DFT results

Within LDA, a Cd₃SSeTe(010) slab (Cm) (8.8 Å film) (remark: doubtful: it includes the strain energy of another functional's geometry) is found to have a surface formation energy of 0.39 J m⁻².

Within LDA, the (001) surface of Co2GeSi (P21) (17.8 Å film) is found to have a vacuum work function of 4.82 eV.

Within PBEsol, MgMn₄O₆ (P1̄) is found to have a length of lattice vector a of 4.962 angstrom, a cell length b of 5.254 angstrom and a lattice parameter c of 5.679 angstrom.

Within PBEsol, Pd_Ni (site 2 of 3) in Ni₃CuAl₄ (P4/mmm) (1 in 12) is found to have a substitution energy of -0.36 eV.